DFT results

## Ti3Te2Se2 (C2/m, No. 12)
r²SCAN results
magnetization M: 0.07 μB/atom

## Ba3Ho2WO9 (P-3m1)
r²SCAN results
average volume per atom: 15.4 A^3/atom